DFT results

Q: What does r2SCAN give for CaO₆PbTe (P312)?
A: The net spin moment is 0.00 μ_B/atom.

Q: What does PBE give for F₂OV (Fdd2)?
A: The net spin moment is 0.25 μ_B/atom.

Q: What does r2SCAN give for CeRe4B4 (P42/nmc)?
A: The net spin moment is 0.00 μ_B/atom.

Q: What does r2SCAN+rVV10 give for Cs₂F₅Rh (P4/mmm)?
A: The net spin moment is 0.00 μ_B/atom.

Q: What does r2SCAN+rVV10 give for Cl₃MgTl (Pm-3m)?
A: The net spin moment is 0.00 μ_B/atom.

Task: estimate the r2SCAN+U result for Be4Al5Mo3O16 (Pm).
Answer: net spin moment 0.11 μ_B/atom

Task: estimate the r2SCAN result for HfLiSe₂ (P-3m1).
Answer: net spin moment 0.00 μ_B/atom

Task: estimate the optB86b-vdW result for BaClTe₂ (Cmcm).
Answer: net spin moment 0.00 μ_B/atom

Task: estimate the PBE result for KPdRb (Pnma).
Answer: net spin moment 0.00 μ_B/atom

Q: What does r2SCAN give for LiMn₂P₂ (P-4m2)?
A: The net spin moment is 0.00 μ_B/atom.

Task: estimate the r2SCAN+U result for Al₂MnNiO₆ (R-3) (remark: the magnetic order is undecided).
Answer: net spin moment 0.00 μ_B/atom

Task: estimate the r2SCAN result for Sc4Ag2ZnSn2 (P-3m1).
Answer: net spin moment 0.25 μ_B/atom

Q: What does r2SCAN+rVV10 give for Zn₂CoSe₃·8H₂O (Pmn2₁) (remark: the magnetic order is undecided)?
A: The net spin moment is 0.00 μ_B/atom.

Task: estimate the r2SCAN result for MnNi₂Sc (Fm-3m).
Answer: net spin moment 1.26 μ_B/atom

Q: What does r2SCAN+rVV10 give for Br₆MgPd (Fdd2)?
A: The net spin moment is 0.00 μ_B/atom.

Task: estimate the r2SCAN result for As₂RuTe (P-1).
Answer: net spin moment 0.00 μ_B/atom

Q: What does r2SCAN+rVV10 give for ITeZr (R-3m)?
A: The net spin moment is 0.30 μ_B/atom.

Task: estimate the r2SCAN result for Ir₃LaSi₂ (Imma).
Answer: net spin moment 0.00 μ_B/atom

Task: estimate the r2SCAN result for Hg₄O₄S (Cccm).
Answer: net spin moment 0.00 μ_B/atom

Task: estimate the PBE result for Au₂In₃Mg₃ (P4/mmm).
Answer: net spin moment 0.00 μ_B/atom

Task: estimate the r2SCAN result for Na₅O₆ (I-4m2).
Answer: net spin moment 0.09 μ_B/atom

Q: What does r2SCAN give for CuGdLaO₄ (Cmcm)?
A: The net spin moment is 0.00 μ_B/atom.

Q: What does r2SCAN give for NaTiAs (P4/nmm)?
A: The net spin moment is 0.00 μ_B/atom.

Q: What does PBE give for Mg₂S₄Si (I-42m)?
A: The net spin moment is 0.00 μ_B/atom.